Computed values

crystal; symmetry; case; method; result
NiCu7; Cmmm; -; EAM (force field); K0 136 GPa
Zr3Nb3C4; P3m1; -; PET-OMat-S (machine-learned potential); cell volume per atom 14.8 A^3/atom
HfMoO5; C2/m; -; DFT-PBEsol; calculated minimum direct band gap 1.934 eV
HfSn2GeO8; Pm; on the lattice of HfTi2GeO8; DFT-PBEsol; Debye temperature ΘD from the average sound velocity 210.6 K